the (11$\bar{2}$1) AlDyNi surface (P$\bar{6}$2m) was studied in PET-MAD, on a structure that it relaxed and DFT didn't, where its N adsorption energy from a machine-learned potential (structure relaxed with the same potential) equals -1.56 eV.
Within learned potential, on a structure that it relaxed and DFT didn't, the (1 0 1) Ir$_3$Si surface (I4/mcm) is found to have a N adsorption energy from a machine-learned potential (structure relaxed with the same potential) of 0.12 eV, an O adsorption energy from a machine-learned potential (structure relaxed with the same potential) of 0.52 eV and a MLIP adsorption energy difference (N minus O) at MLIP-optimized geometries of -0.39 eV.